Calculated properties

r²SCAN+rVV10 run on a-GeS2, reaction S-S + HF → S-F + H-S of one molecule with one S-S bond, at one 2.05 Å bond picked for a low transition state and as typical, with the attacked S bonded to 1 S and 1 Ge, and the leaving S to 1 S and 1 Ge at an angle of 100° to the bond, in the product (remark: a learned potential made the glass) finished: Bader charge of the attacked S = 0.20 e, Bader charge of the leaving S = -0.27 e, Bader charge of the molecule's F = -0.65 e, Bader charge of the transferred H = -0.01 e